Simulation summary

At the optB88-vdW//r²SCAN+rVV10 level, the reaction SiMe3(NMe2) → SiMe3* + NMe2* (SiMe3(NMe2) = (dimethylamino)trimethylsilane) on hydroxylated (0001) surface of wurtzite ZnO with 5.6 bridging OH groups per nm² (surface cell area 1.08 nm²) (remark: r2SCAN+rVV10 missed its lab check on barriers; the polar slab has an unscreened field; the saddle may be that of another motion) shows an ETS relative to the separated reactants of -0.34 eV.
According to scalar-relativistic ωB97M-V, an isolated pair of neutral Te and La atoms (lowest electronic state found, classical scattering by the repulsive part of the potential, by centre-of-mass energy) (remark: not checked against measurements) has a diffusion cross section at 100 eV of 6.44 Å², a diffusion cross section at 300 eV of 3.96 Å², a diffusion cross section at 1000 eV of 2.16 Å² and a diffusion cross section at 3000 eV of 1.14 Å².
According to RPBE//rev-vdW-DF2, the reaction Ru(PhEt)* + O* → Ru* + cyclo[C(CH2CH3)(O)CHCHCHCHCH]* on Ru(0001) (PhEt: ethylbenzene) (remark: this method puts whole depositions too far uphill) has an energy of reaction with all species adsorbed separately of 1.53 eV.
At the RPBE//rev-vdW-DF2 level, the reaction CHNH* → CH* + NH* on Si-terminated tetragonal MoSi2(112) shows a transition-state energy relative to the adsorbed reactant of 0.80 eV.
According to PBEsol on HSE06 geometries, F on O's site in alpha-quartz GeO2 (P3121) (charge 0, spin 1/2, about C1 symmetry, nucleus: Ge with 3 O at 1.77 to 1.78 Å, with the most spin) (remark: this charge is never the stable one) has a germanium-73 quadrupole coupling constant (QCC) of -14.7 MHz and a site spin magnetisation (Voronoi-cell integration) of 0.415 electrons.
At the ωB97M-V//ωB97X-D3(BJ) level, the reactant complex of the gas-phase abstraction TiF4 + H → TiF3 + HF (doublet) (remark: not checked against measurements) shows a relative enthalpy at 298 K (vs. separated reactants) of 1.5 kJ/mol.
According to PBE0-D3(BJ), the gas-phase reaction Hf(OiPr)4 + H2S → Hf(OiPr)3(SH) + iPrOH (remark: not checked against measurements; the saddle lies below the separated products; the barrier from the reactants' complex may be much higher) has a HTS − ΣH(separated reactants) at 298 K, one step of -2.5 kJ/mol and an Eyring activation entropy of one step at 298 K and 1 bar, with separated reactants as reference of -180 J/(mol K).
According to r2SCAN, ZrO2 (monoclinic, P21/c) with an overall La cation-site occupancy of 6.25%, a compensating O-site vacancy fraction of 1.56% and dopants filling in sequence consecutive cation planes parallel to the polar phase's ac plane (unstrained Zr30La2O63 supercell) has a ⟨ε^S⟩, static relative permittivity of 21.2, a lowest eigenvalue of the clamped static dielectric tensor of 17.7, a middle principal static relative permittivity at fixed strain of 22.3 and a largest principal static relative permittivity ε^S of 23.5.
At the transition-state theory on r²SCAN+rVV10 level, pyridine adsorbed on SiOCH, modeled as methylated amorphous SiO2 with 2.8 Si-CH3 and 1.4 OH per nm² (surface cell area 1.45 nm²) (remark: not checked against measurements; one patch of a glass that a learned potential made; the slab may have a lower form) shows a molecular desorption activation energy from the local Arrhenius slope at 250 °C of 0.74 eV, a log10 of the pre-exponential for desorption of the adsorbed molecule without reaction, in s⁻¹, at 250 °C of 16.6, a common logarithm of k_des in s⁻¹ for the molecularly adsorbed species leaving intact at 150 °C of 7.7, a common logarithm of k_des in s⁻¹ for the molecularly adsorbed species leaving intact at 250 °C of 9.4, a common logarithm of k_des in s⁻¹ for the molecularly adsorbed species leaving intact at 350 °C of 10.6 and a common logarithm of k_des in s⁻¹ for the molecularly adsorbed species leaving intact at 450 °C of 11.4.
At the r2SCAN level, an O atom (bonded to 1 In, 1 Ga and 1 Zn; 2.99 Å from the defect) at interstitial H (charge -1; as a hydroxyl; nearest metals Ga at 2.4 Å, In at 2.6 Å, In at 2.8 Å, Ga at 2.8 Å and In at 2.8 Å) in low-density non-crystalline InGaZnO4 (mass density 5.53 g/cm³) (remark: not checked against measurements; a learned potential made the glass; the structure isn't a minimum in HSE06; metals trap two of the electrons, and in HSE06 such forms are almost never as stable as charge +1; includes a lasting rearrangement of the glass; without the cell's charged background, about 0.2 eV higher per unit of positive charge; with the core hole its sign may differ) shows an O 1s binding energy shift in the initial-state approximation, relative to the O mean in the pristine film of 0.26 eV and a ΔEB(O 1s, initial state) with respect to the same site in the defect-free cell of 0.22 eV.
According to r²SCAN-D4/SMD//B3LYP-D4, the breaking of the In-O bond by HF(aq) in indium silicate modeled as the cluster In(OH)2(H2O)-OSi(OH)3 (with 3 extra explicit water molecules and 1 M etchant, route where the new group first attaches to the metal) (remark: this method missed its lab check; includes the metal's uptake of water; the metal may hold too few waters; forms with a further bridge, which can be much lower, were left out) has a free energy of the product complex with respect to the isolated reactants at 25 °C of -44.9 kJ/mol.
According to a collision-limit estimate on ωB97M-V//PBE0-D3(BJ), the gas-phase reaction GaCl2(OtBu) → GaCl(OtBu) + Cl (remark: not checked against measurements) has a common logarithm of an upper bound on the high-pressure-limit rate constant in s⁻¹ at 200 °C of -27.9, a common logarithm of an upper bound on the high-pressure-limit rate constant in s⁻¹ at 300 °C of -20.1 and a common logarithm of an upper bound on the high-pressure-limit rate constant in s⁻¹ at 400 °C of -14.6.
According to r²SCAN on r²SCAN+rVV10 geometries, a surface Ru atom (bonded to H, 6 Al and 4 Ru, and to Si of the adsorbate; 0.1 Å above the adsorbate-free surface's top heavy atom) beside reacted SiHMe3 (split into C2H6Si (on Ru), H (on Ru) and CH3 (on Ru)) on clean RuAl(110) (coverage = 1.00/nm2) (remark: other products may be lower) has a net Bader charge of the ruthenium atom in the ground state of -1.84 e and a Bader charge of Ru with the core hole (hole charge included) of -1.70 e.
According to r²SCAN+rVV10, the removal of one surface atom as ZrF4(g) on rearranged form of fluorinated monoclinic ZrO2(-111), with F, after replacing 4.5 O per nm² by 2 F each (1.33 nm² cell) (remark: not checked against measurements; a rebuilt layer, which a real surface needn't reach; an upper bound) has a removal energy of the most easily removed site found, with surface species providing any ligands of 2.71 eV.
According to rev-vdW-DF2, CNH2* dissociation to CNH* + H* at the (111) surface of nickel has a breaking N-H bond distance at the TS of 1.44 Å, a ν_imag of the transition state (magnitude, slab frozen) of 1384 cm-1, a net Bader charge on the adsorbate in the activated complex of -0.38 e and a ZPE difference between transition state and initial state of -0.19 eV.
According to DD-PBE0 on HSE06 geometries, interstitial Ge in zinc-blende SiGe (F-43m) (an ordered alloy, charge +1, spin 1/2, about Cs symmetry, nucleus: Si with 4 Ge at 2.40 to 2.51 Å and 1 Si at 2.44 Å, 2.44 Å from the atom with the most spin, mean of 2 alike) (remark: this charge is never the stable one) has a site spin magnetisation (Voronoi-cell integration) of 0.036 electrons.